First-principles data

Crystal; Symmetry; Case; Method; Electronic density of states near the Fermi level (within about 0.4 eV) [states/eV per atom]
In4PtIrSc2; Amm2, orthorhombic; neutral Ir_In center (12-fold site), 24-site supercell; vdW-DF-cx; 0.499